Simulation summary

* (101)-oriented MgMn2Rh3 surface (P4/mmm), 11.4 Å thick: PBEsol surface energy 2.26 J/m2
* Ga2Al2NP3 (R3m), (11-20) surface, 5.5 Å film: SevenNet-0+D3(BJ) (machine-learned potential) surface energy 0.89 J/m2
* (101)-oriented Ag2Cu7 surface (I4/mmm), 10.9 Å thick: PBEsol surface energy 1.60 J/m2
* (110)-oriented ZrGe surface (Pnma), 6.8 Å thick: r2SCAN surface energy 1.53 J/m2
* (100)-oriented Pb4SnSe2Te3 surface (I4mm), 6.7 Å thick: r2SCAN surface energy 0.39 J/m2
* TbB2 (P6/mmm), (11-20) surface, 8.0 Å film: PBEsol surface energy 2.38 J/m2
* Ru4IrNiAl4 (P4mm), (110) surface, 8.3 Å film: LDA (remark: doubtful: it includes the strain energy of another functional's geometry) surface energy 2.57 J/m2
* Cd2Hg3STe4 (Cm), (010) surface, 4.5 Å film: r2SCAN+D4 (remark: doubtful: it includes the strain energy of another functional's geometry) surface energy 0.24 J/m2
* (100)-oriented ZrMoN surface (P4/nmm), 6.4 Å thick: LDA (remark: doubtful: it includes the strain energy of another functional's geometry) surface energy 3.29 J/m2
* (001)-oriented TaNiGe surface (Pnma), 3.6 Å thick: r2SCAN surface energy 2.24 J/m2
* V2Sn (I4/mmm), (110) surface, 9.1 Å film: LDA (remark: doubtful: it includes the strain energy of another functional's geometry) surface energy 1.80 J/m2
* (100)-oriented Hg3Zn2Te5 surface (Imm2), 4.5 Å thick: r2SCAN+D4 (remark: doubtful: it includes the strain energy of another functional's geometry) surface energy 0.24 J/m2
* YNi2Ga (P63/mmc), (11-20) surface, 10.2 Å film: HSE06 (remark: doubtful: it includes the strain energy of another functional's geometry) surface energy 1.63 J/m2
* BeAg2SnS4 (I-42m), (100) surface, 13.1 Å film: mBEEF (remark: doubtful: it includes the strain energy of another functional's geometry) surface energy 0.67 J/m2
* (001)-oriented Ti2NbPd8 surface (C2/m), 6.0 Å thick: PBEsol surface energy 2.03 J/m2
* (100)-oriented EuIr2Si2 surface (I4/mmm), 4.1 Å thick: HSE06 (remark: doubtful: it includes the strain energy of another functional's geometry) surface energy 1.91 J/m2